## NaAlAsH (space group P6_3mc, no. 186), uniaxially strained by -2% along [11-20]
evGW@r²SCAN results
calculated minimum direct band gap: 4.224 eV

## CsRbAu2O4 (space group Amm2, no. 38), at p = 1 GPa
DFT-PBEsol results
calculated minimum direct band gap: 1.919 eV

## LiBS2 (space group I-42d, no. 122)
RS-DDH results
calculated minimum direct band gap: 3.749 eV

## Y3Ag3ZrTe8 (space group R-3m)
DFT-HSE06 results
calculated minimum direct band gap: 1.230 eV